Simulation summary

Q: What does r2SCAN+rVV10 give for Br incorporated on the S sublattice (Br_S) (site 1 of 5) in Sn₂Pb₄S₅Se [Pm] (1 in 20)?
A: The calculated gap between filled and empty levels is 0.000 eV.

Task: estimate the TM result for ZrHfI₂Br₂Cl₂ [C2] (remark: doubtful: it includes the strain energy of another functional's geometry).
Answer: formation energy -1.53 eV/atom

Task: estimate the SOGGA result for FeRh2Sn [I4/mmm].
Answer: net magnetic moment 0.96 μB/atom
In the lab, it shows a saturation moment per atom of 0.76 μB (tetragonally distorted Heusler, from low-field study).

Task: estimate the HSE06 result for Sn incorporated on the Se sublattice (Sn_Se) in stannite copper cadmium germanium selenide [I4̄2m] (1 in 16).
Answer: calculated gap between filled and empty levels 0.000 eV

Task: estimate the SevenNet-l3i5 (machine-learned potential) result for a CuPdIrTi(110) slab [F4̄3m] (8.5 Å film) (remark: doubtful: the cells may differ in a second way, such as a distortion that only some of them made, so their differences needn't come from the stated change).
Answer: surface energy 1.27 J/m2

Task: estimate the r²SCAN result for a neutral In vacancy defect (Vac_In) in InNi₅Te [P4/mmm] (28-atom cell).
Answer: density of states within about 0.4 eV of the Fermi level 0.695 states/eV per atom

Q: What does LDA give for a Pb₂CaTe₃(101̄0) slab [P3̄m1] (11.8 Å film)?
A: The ionization energy is 5.11 eV.

Task: estimate the PET-OMat-S (machine-learned potential) result for neutral antisite Cr on the Co sublattice (Cr_Co) in CrCoMgS₄ [Imma] (28-atom cell, from the pure elements).
Answer: formation energy -1.07 eV